hydroxylated α-Al2O3(0001) (15.3 bridging OH/nm²), ordered monolayer of the aminosilane C15H33NSi (O-H* + R-SiMe2(NMe2) → O-SiMe2R* + HNMe2, R = undec-10-enyl), coverage 3.41 molecules nm⁻², 2 per surface cell
functional: BEEF-vdW on rev-vdW-DF2 geometries
remark: this kind of calculation missed its lab check; such changes were mostly too negative
coating-induced vacuum level shift without band bending: 0.79 eV

clean monoclinic HfO2(001) surface, C atom (bonded to 2 H and 2 C; one of 2 alike) of intact adsorbed Ru(EtCp)2, surface coverage 0.95 nm⁻²
functional: r2SCAN ΔSCF on r2SCAN+rVV10 geometries
remark: its lab check passed, but had no case like this; the surface is metastable, as it has a lower form; partly dissociated, with a bond stretched by over 18%; a bond of the surface opens
binding energy Eb of the carbon 1s level with respect to the vacuum level of the surface without adsorbates (calibrated to one measured line): 290.37 eV

Bi at the bcc-Mo Σ17 (530)[001] symmetric tilt grain boundary, Mo substitutional site, 2.6 Å off the boundary plane, 1 solute/0.87 nm²
functional: r2SCAN meta-GGA
remark: this method missed its lab check
E_seg relative to a substitutional site in bulk Mo (negative if bound): -0.22 eV

TiN [Fm-3m], free-standing [110] nanowire (d = 1.58 nm), 62 atoms per unit cell, composition Ti31N31
functional: r2SCAN meta-GGA
remark: not checked against measurements; magnetic here, unlike the bulk, perhaps spuriously
energy ΔE above the bulk crystalline phase (T = 0 K): 0.408 eV per atom
excess energy per unit nominal surface area at 0 K: 2.72 J m⁻²